Computed values

AlN, C–Zr complex (C_{N}–Zr_{Al}), charge -1, spin 1/2, about Cs symmetry, nucleus: Al with 1 C at 1.91 Å and 3 N at 1.91 to 1.93 Å, 3.29 Å from the atom with the most spin by r2SCAN on HSE06 geometries → e²qQ/h of ²⁷Al -8.99 MHz, local spin population from Voronoi analysis 0.008 electrons
4H-SiC, Al–O complex (Al_{Si}–O_{C}), 4H polytype, charge 0, spin 1/2, on the hexagonal site of C and the quasi-cubic site of Si, about C1 symmetry, nucleus: Al with 1 O at 1.94 Å and 3 C at 1.95 to 1.97 Å, part of the defect, 3.31 Å from the atom with the most spin by DFT-HSE06 → e²qQ/h of ²⁷Al 17.0 MHz, asymmetry of the EFG tensor 0.17, local spin population from Voronoi analysis 0.022 electrons, local p-channel spin population (PAW-sphere projection) 0.003 electrons, integrated d spin density inside the atomic PAW sphere 0.001 electrons
sapphire (Al₂O₃), Mo interstitial, charge +2, spin 1, about S6 symmetry, nucleus: Al with 6 O at 1.81 to 2.03 Å, 2.88 Å from the atom with the most spin, mean of 6 alike by DD-PBE0 on HSE06 geometries → e²qQ/h of ²⁷Al -2.50 MHz, local spin population from Voronoi analysis 0.004 electrons
zircon-type HfSiO₄, Al–N complex (Al_{Si}–N_{O}), charge +3, spin 1/2, about C1 symmetry, nucleus: Al with 4 O at 1.70 to 1.81 Å, part of the defect, 2.91 Å from the atom with the most spin by r2SCAN on HSE06 geometries → e²qQ/h of ²⁷Al -13.3 MHz, local spin population from Voronoi analysis 0.000 electrons